Simulation summary

cubic SrVO3 [Pm-3m]
functional: r²SCAN
calculated total gap width in the non-metallic spin channel: 2.21 eV